rev-vdW-DF2 predicts that Rh_3 on Si(100)-(2×1) fully terminated by F at one F per dimer atom (lowest form found, including any reaction with the surface) (remark: the same calculation in r2SCAN+rVV10 missed its lab check; an atom lies within the surface; may include a change of the surface itself; it reacts with the surface, and a lower structure may well be missing) has a per-atom dissociation energy of the supported cluster into isolated adatoms of 0.40 eV. RPBE predicts that Au_4 cluster on the clean Ti-terminated TiN(111) surface (lowest form found, unreacted with the surface) (remark: the same calculation in r2SCAN+rVV10 missed its lab check; the program warned about an electronic state; the slab's magnetism may be an artefact) has a per-atom dissociation energy of the supported cluster into isolated adatoms of -0.01 eV and a single-atom removal energy, referenced to an isolated adatom on the surface of 0.05 eV.